AgAlSr<sub>2</sub> (P2<sub>1</sub>/m, No. 11), (100) slab, d<sub>slab</sub> = 11.9 Å / HSE06 / work function: 2.8 eV
cubic Ca2Sn (Fm-3m) / r2SCAN / lattice constant a: 7.544 Å / density: 3.076 g/cm³ / mean distance to the nearest neighbour: 3.267 Å / shortest distance between two atoms: 3.267 Å; vs measured: Ca2Sn (Pnma): density = 3.47 g/cm³ (single crystal, 273 K)
FHNiO (R3m, No. 160), neutral O vacancy defect, supercell of 28 atoms / LDA+U / net spin moment of the cell: 14 μB / largest spin moment on one atom: 1.744 μB
Pt, (10-10) film, about 10 Å thick / HSE06 / work function: 5.5 eV
hexagonal GaTe, C-for-Ga substitution, 1 out of 16 / rVV10 / lattice constant a: 4.133 Å / lattice constant c: 16.72 Å / mean distance from the doped site to its 4 nearest neighbours: 2.302 Å / change in volume per atom: -2.429 %
ordered HfS<sub>1.5</sub>Se<sub>0.5</sub>, neutral S vacancy defect (site 3 of 6) in a sheet, supercell of 36 atoms / HSE06 / calculated widest gap near the Fermi level: 1.880 eV
Au<sub>2</sub>La<sub>2</sub>Ni (C2/m, No. 12) / r²SCAN+rVV10 / energy of formation: -0.7 eV/atom
Ti3AlC (Pm-3m), Ge substituting for C, 1 in 8 / r2SCAN / lattice constant a: 4.227 Å / mean distance from the doped site to its 6 nearest neighbours: 2.284 Å / change in volume per atom: 4.406 %
CoAuSn4 (R-3m), (11-20) surface, 13.4 Å film / PBEsol / density of states within about 0.2 eV of the Fermi level: 0.485 states/eV per atom
As<sub>4</sub>MgRu<sub>6</sub> (P-6m2, No. 187), neutral Mg on the As site (6-fold site), supercell of 33 atoms / PBEsol / density of states within about 0.4 eV of the Fermi level: 0.784 states/eV per atom
B<sub>2</sub>Ba<sub>2</sub>O<sub>6</sub>Sr (C2/m, No. 12) / WC / calculated smallest direct gap: 3.567 eV
Cl<sub>6</sub>KLaNa<sub>2</sub> (R3, No. 146), Pb-for-Na substitution (site 1 of 2), 1 out of 6 / r²SCAN+D3(BJ) / net spin moment of the cell: 1 μB / largest spin moment on one atom: 0.294 μB